First-principles data

[r²SCAN] Ta13Ir12Cu2 (I4/mmm): modulus of rigidity (G) = 109 GPa, modulus of elasticity in tension = 288 GPa
[PBEsol] (11-24) Mg2V3Mo6N12 surface (P-31m): E_vac − EF = 3.92 eV
[r²SCAN] Ni2Pd6B (Fm-3m): crystal density = 10.30 g/cm³, cohesion energy = 4.50 eV per atom
[r²SCAN] Hf3Zn11 (Immm), (123) surface: E_vac − EF = 4.42 eV
[r2SCAN+rVV10] Pb3ZrO5 (I4mm): crystal density = 8.33 g/cm³, ΔE vs. competing phases = 98 meV atom⁻¹, cohesion energy = 5.30 eV per atom
[r2SCANh] Cs3In5Si4O14 (P-6m2): volume = 15.3 Å³ per atom
[r²SCAN] MgAl2SiO6 (Pnma): formation energy per atom = -3.15 eV per atom
[r2SCAN+rVV10] Ni2TeS (P1): volume = 17.0 Å³ per atom
[HSE06] Lu2B4O9 (C2): calculated E_gap = 6.29 eV
[r²SCAN] CrIr2 (Cmcm): formation energy per atom = -0.17 eV per atom
[HSE06] SnTc2O6 (P42/mnm): net magnetic moment μ = 0.00 Bohr magnetons per atom
[r²SCAN] Ti3CrSn8 (C2): calculated E_gap = 0.00 eV
[r²SCAN] CdTi2Se4 (C2/m): B0 = 53 GPa
[r2SCAN+U] FeAlRh2O6 (Cm): formation energy per atom = -1.70 eV per atom
[r2SCAN+rVV10] Ba2Ta4Se3S5 (Pm): formation energy per atom = -1.52 eV per atom
[r2SCAN+rVV10] YCuTeS (Pnma): modulus of rigidity (G) = 24 GPa, modulus of elasticity in tension = 64 GPa
[r²SCAN] VCr2C2 (Cmcm): crystal density = 6.18 g/cm³, ΔE vs. competing phases = 78 meV atom⁻¹, density of states at the Fermi level = 0.60 per eV per atom
[r²SCAN] HfGe3 (Cmcm): formation energy per atom = -0.32 eV per atom
[r²SCAN] YRhCdSi (Cmcm), no spin: volume = 19.8 Å³ per atom
[r²SCAN] (111) Co2SiO4 surface (Fddd): E_surf = 0.62 J/m^2
[r2SCAN+U] CoGaNbO6 (P2_1/c): net magnetic moment μ = 0.00 Bohr magnetons per atom
[HSE06] Ba2Mn2O5 (C2): calculated Eg (direct) = 2.68 eV, calculated electronic band gap Eg with SOC included = 2.65 eV
[r2SCAN+rVV10] Au2CmBr5 (P-1): calculated Eg (direct) = 1.52 eV
[a learned potential, on a structure that the potential relaxed and DFT didn't] Sm5Co7BH9 (P4/nmm): MLIP-relaxed volume (no DFT relaxation) = 12.01 Å³ per atom, MLIP formation energy (MLIP-relaxed structure, no DFT relaxation) = -0.451 eV per atom, ΔE_MLIP vs. competing phases (MLIP-relaxed, not DFT-relaxed) = 27 meV atom⁻¹
[r²SCAN] NiTh4N4 (P4/nmm): volume = 16.8 Å³ per atom
[r²SCAN] Ca2Ag2SiO5 (P4/nbm): net magnetic moment μ = 0.00 Bohr magnetons per atom
[r2SCAN+U] Fe3O2F5 (P2_1/c): B0 = 91 GPa
[r²SCAN] Zn2GeO3 (P21/c): formation energy per atom = -1.38 eV per atom
[r2SCAN+U] Mn2F5 (P-1): crystal density = 3.65 g/cm³, ΔE vs. competing phases = -5 meV atom⁻¹ [experimental value: Mn2F5 (phase not stated): density 3.93 g/cm³ (powder, X-ray density from the cell, X-ray diffraction)]
[r2SCAN+U] Cu2MgO4 (Fd-3m): formation energy per atom = -1.26 eV per atom
[r2SCAN+U] ZnCoO2 (R3m): maximum local magnetic moment = 2.46 μ_B, Js = 0.00 T, FM stabilisation energy against the most favourable competing order = -42.3 meV per magnetic atom
[the learned potential PET-MAD, at its own relaxed structure and not DFT's] Zn3Ge3N2 (P1): volume after relaxation with a machine learning potential = 14.88 Å³ per atom, MLIP formation energy (MLIP-relaxed structures) = -0.029 eV per atom, machine-learned force field energy above the hull of competing phases at MLFF-optimised geometries = 144 meV atom⁻¹